DFT results

Cs2KInBr3Cl in Pm by HSE06 hybrid DFT (remark: doubtful: it includes the strain energy of another functional's geometry) → energy of mixing from Cs2KInBr4 and Cs2KInCl4 in the P2/m structure 1.361 meV/atom